First-principles data

According to rVV10, a neutral vacancy on the antimony sublattice (site 3 of 4) in Sb8Se3 [#12] (44-atom cell, Se-rich) has an E_f of 0.55 eV.
At the r2SCAN level, a neutral fluorine interstitial in RbNaPtF6 (rubidium sodium platinum fluoride) [#149] (27-atom cell, from the pure elements) shows an E_f of 0.30 eV.